Calculated properties

LaHgO2Br (space group P21/m) was studied in r²SCAN, where its field gradient Vzz (Hg) equals -62.8 ×10²¹ V/m² and its field gradient's asymmetry (Hg) equals 0.16.
A Co interstitial (Co_i) in melt-quenched amorphous Zn–Sn–O (20 at.% Zn, 20 at.% Sn and 60 at.% O) was studied in HSE (remark: this method failed its lab check; a learned potential made the glass; often metastable), where its standard deviation over sites of the transition level above valence band (+4/+3) equals 0.46 eV.
Within r2SCAN with spin–orbit coupling, NiAs-type CrTe (space group P63/mmc) is found to have an orbital moments (spins along c, Cr) of 0.013 μB, an orbital moments (spins along c, Te) of 0.028 μB, an orbital moments (spins along [120], Cr) of 0.017 μB and an orbital moments (spins along [120], Te) of 0.026 μB.
Within r²SCAN, SrRh2Ga2 (space group Fddd) is found to have a field gradient's asymmetry (Rh) of 0.17.